Crystal	Symmetry	Method	Remark	Bulk modulus [GPa]
Ca5Se4Te	Immm, No. 71	HSE	-	48
Sc2Fe3Ir	R-3m, No. 166	HSE	doubtful	132
TiSb2O6F2	P-3, No. 147	rVV10	-	28
MgZn3S3Te	P3m1	GGA-PBEsol	-	63